Computed values

Within HSE06, orthorhombic LiGaSSe (I212121) (-1% biaxial strain in the (010) plane) is found to have an out-of-plane strain normal to (010) of 0.968 %.
Within r2SCAN+D3(BJ), Sb2SSeTe (P21/m) (+3% biaxial strain in the (010) plane) is found to have an out-of-plane strain normal to (010) of -0.792 %.
monoclinic MnHgCl2 (C2/m) (+1.6% biaxial strain in the (010) plane) was studied in PBEsol, where its out-of-plane strain normal to (010) equals -0.485 %.
orthorhombic indium monoantimonide (Cmcm) (+1.2% biaxial strain in the (010) plane) was studied in r2SCAN, where its out-of-plane strain normal to (010) equals -0.677 %.